{"compound": "Pb7Ti8SiO24", "space_group": "#8", "method": "DFT-r2SCAN", "bulk modulus K [GPa]": 69}
{"compound": "magnesium cadmium zinc selenide MgCdZn2Se4", "space_group": "#82", "method": "r2SCAN+rVV10", "magnetic moment [μ_B/atom]": 0.0}
{"compound": "mercury cadmium telluride Hg3CdTe4", "space_group": "#121", "method": "r2SCAN+rVV10", "crystal density [g/cc]": 7.31, "ΔE vs. competing phases [meV/atom]": 4, "cohesive energy Ec [eV/atom]": 1.92}
{"compound": "NaCl-type ZrS", "method": "DFT-r2SCAN", "formation enthalpy [eV/atom]": -1.6}
{"compound": "Y-Ir compound Y2Ir", "space_group": "#62", "method": "DFT-r2SCAN", "shear modulus [GPa]": 17, "E-modulus [GPa]": 48}
{"compound": "gadolinium molybdenum oxide Gd2Mo2O7", "space_group": "#88", "method": "r2SCAN+U", "shear modulus [GPa]": 90, "E-modulus [GPa]": 234}
{"compound": "Fe3Si2O8", "space_group": "P21/c", "system": "(102) surface", "method": "DFT-r2SCAN", "surface energy γ [J m⁻²]": 0.8}
{"compound": "ZrIr7N16", "space_group": "P1", "method": "DFT-r2SCAN", "bulk modulus K [GPa]": 329}
{"compound": "cesium gold germanide Cs3AuGe4", "space_group": "#59", "method": "DFT-r2SCAN", "formation enthalpy [eV/atom]": -0.3}
{"compound": "La3Al4", "space_group": "Immm", "method": "DFT-r2SCAN", "shear modulus [GPa]": 27, "E-modulus [GPa]": 69}
{"compound": "Co7NiSi16", "space_group": "Fm-3m", "system": "(111) surface", "method": "DFT-r2SCAN", "remark": "on the second side of (111), O next to Si, H to Co and Si", "adsorption energy ΔE_ads of H2O dissociated into neighboring fragments, calculated with r2SCAN [eV]": -1.20}
{"compound": "barium palladium antimonide BaPd3Sb", "space_group": "#74", "method": "r2SCAN+rVV10", "magnetic moment [μ_B/atom]": 0.0}